We ran r²SCAN+rVV10 on the reaction GaCl3 → GaCl2* + Cl* at a full inhibitor layer of aniline (bound by aniline + OH* → C6H6N* + H2O; 4.2 per nm²), less one molecule per cell, on OH-terminated amorphous HfO2 (6.7 OH nm⁻²) (supercell area of 1.19 nm²) (remark: one patch of a glass that a learned potential made) and found that its Bader charge of the reacting Hf atom at the transition state is 2.64 e, its Bader charge of the reacting O atom at the transition state is -1.32 e, its Bader charge of the reacting Ga atom at the transition state is 1.78 e and its Bader charge of the reacting Cl atom at the transition state is -0.64 e.
When the reaction HfCl4 → HfCl3* + Cl* at a full inhibitor layer of butanethiol (bound by BuSH → C4H9S* + ½ H2; 6.5 per nm²), less one molecule per cell, on bare NiAl(110) (0.92 nm² cell) is calculated with r²SCAN+rVV10 (remark: the reference layer relaxed to a lower form), the Bader charge of the reacting Hf atom at the transition state is 2.17 e and the Bader charge of the reacting Cl atom at the transition state is -0.82 e.